Simulation summary

r²SCAN+rVV10 gives GeSb2Te4 [R3m] a density of 6.30 g/cm³, an energy above competing phases of 15 meV/atom and a cohesive energy of 2.91 eV/atom. Experiment gives GeSb2Te4 (stable, layered, R-3m) a density of 6.467 g/cm³ (calculated from lattice parameters).
r2SCAN predicts that Sc6Ni2Al [Immm] has a density of 3.85 g/cm³, an energy above competing phases of -4 meV/atom, a cohesive energy of 4.48 eV/atom and a states at Fermi level of 0.79 per eV per atom.